DFT results

Na₂Si₂O₅ in non-crystalline form, reaction Na-O + H2O → Na-OH + H-O of one molecule with one Na-O bond, at one 2.23 Å bond picked as typical, with the attacked Na bonded to 5 O, and the leaving O to 1 Si and 3 Na at angles of 97°, 97° and 134° to the bond, in the product by r²SCAN+rVV10 (remark: a learned potential made the glass; other bonds change too; the attacked bond doesn't fully break) => separation between the Na under attack and the departing O 2.41 Å, interatomic distance from the attacked Na center to the O of the reacting molecule 2.24 Å, O–H distance (O from the molecule, H the transferred atom) 4.06 Å, distance between the leaving O and the transferred H 0.97 Å
gas-phase dissociation SnMeCl2⁻ → SnMeCl + Cl⁻ by ωB97M-V//ωB97X-D3(BJ) (remark: not checked against measurements) => D(0 K) 2.06 eV
H-terminated Si(110), reaction H* + H* → H2(g) (recombinative desorption) at two bonded surface atoms (Si-H and Ge-H), surface supercell of 1.25 nm² by transition-state theory on rev-vdW-DF2//r²SCAN+rVV10 (remark: r2SCAN+rVV10 missed its lab check on barriers; a higher saddle may lie on the way; other bonds change too; the surface rearranged as it relaxed) => log k (base 10, s⁻¹), 400 °C -2.4, log k (base 10, s⁻¹), 600 °C 1.3, log k (base 10, s⁻¹), 800 °C 3.6, log k (base 10, s⁻¹), 1000 °C 5.2
Nb [Im-3m], In on Nb's site by r²SCAN + defect scattering theory => dilute-limit defect resistivity per at.% 5.18 μΩ cm per at.%
pristine Ir(111), C atom (bonded to H and 2 C, and to Ir of the surface) of intact adsorbed acetylacetone (enol), surface concentration Γ = 0.98 nm⁻² by r²SCAN ΔSCF on r²SCAN+rVV10 geometries (remark: its lab check passed, but had no case like this) => Fermi-referenced C 1s XPS binding energy calibrated to a single measured peak 284.18 eV
C14 Os₂Y, r2SCAN-optimized geometry by r²SCAN + SOC + Boltzmann transport with a constant relaxation time (remark: the same calculation in r2SCAN missed its lab check on Hall coefficients for a constant mean free path; a component's sign depends on the scattering that is assumed) => ordinary Hall effect (OHE) coefficient in a weak a-axis magnetic field at 295 K (negative for electrons) 0.660 ×10⁻¹⁰ m³/C, RH (ordinary, B → 0, B ∥ c, T = 295 K, negative if electron-like) -4.70 ×10⁻¹⁰ m³/C, directionally averaged low-field Hall coefficient R0 at T = 295 K -1.13 ×10⁻¹⁰ m³/C
Sn-doped polar orthorhombic HfO₂ (Pca2₁) with Sn on 6.25% of cation sites, (111) growth plane, +2% biaxial strain, disorder represented by a single quasi-random Hf₃₀Sn₂O₆₄ supercell by r²SCAN+rVV10 => volume/cation 33.92 Å3, average polar distortion amplitude per anion, measured from the fluorite positions 0.251 Å, (σxx + σyy)/2 with z along the plane normal, tensile positive 6.2 GPa
H_i defect in amorphous In-Ga oxide, cation ratio In:Ga = 1:5, structure 1, 180 atoms per cell by HISS (remark: a learned potential made the glass; the activation energy is too high, to judge by measurements) => macroscopic migration barrier, highest saddle on the easiest long-range path minus deepest-site energy, q = +1 1.44 eV